DFT results

We ran mBEEF on Pt₄SeS₃O₁₆ (space group Imm2, orthorhombic) (remark: doubtful: it includes the strain energy of another functional's geometry) and found that its E_f is -0.7 eV per atom.
We ran DFT (LDA) on a neutral vacancy on the molybdenum sublattice (next to 5 S and 1 Se) in NbMo₃S₇Se (space group Cm, monoclinic) (24-site supercell, all Δμ = 0 relative to the elemental phases) (remark: doubtful: it includes the strain energy of another functional's geometry) and found that its formation enthalpy is 6.2 eV.
We ran DFT-r2SCAN on the (0 0 1) facet of SmOF (samarium oxyfluoride) (space group Pnma, orthorhombic) (3.4 Å thick) and found that its E_vac − E_CBM is 4.8 eV.
We ran DFT-PBEsol on a neutral Li interstitial in elpasolite-type K2LiFeF6 (space group Fm-3m) (30-atom cell) and found that its total spin magnetic moment of the cell is 14 μB and its max. atomic spin moment ms is 3.903 μB.